First-principles data

At the r²SCAN level, orthorhombic Hf-Co-Ga compound HfCo6Ga6 (Immm) shows a formation energy of -0.26 eV per atom.
At the r²SCAN level, cubic aluminum silicide (AlSi) (F-43m) shows a formation energy of 0.45 eV per atom.
At the r²SCAN level, cubic Sr2NiSeO6 (Fm-3m) shows a formation energy of -1.89 eV per atom.
According to r²SCAN, Be4CoS5 (I-4) has a formation energy of -1.05 eV per atom.
At the r²SCAN level, CaSc2S4 (Pnma) shows a formation energy of -2.28 eV per atom.
At the r2SCAN+rVV10 level, orthorhombic PbHfO3 (lead hafnium oxide) (Pnma) shows a formation energy of -2.75 eV per atom.
At the r²SCAN level, rhombohedral BaThAt6 (R-3) shows a formation energy of -1.35 eV per atom.
At the r²SCAN level, rhombohedral sodium yttrium technetium oxide (NaYTc2O6) (R3) shows a formation energy of -2.24 eV per atom.
At the r²SCAN level, hexagonal LiBaF3 (barium lithium fluoride) (P6_3/mmc) shows a formation energy of -3.79 eV per atom.
At the r²SCAN level, CsAl2F6 (R-3m) shows a formation energy of -3.42 eV per atom.
At the HSE06 level, A-site-ordered perovskite CeCu3Cr4O12 shows a formation energy of -1.86 eV per atom.
At the r2SCAN+U level, NiCo2O4 (P21/m) shows a formation energy of -1.12 eV per atom.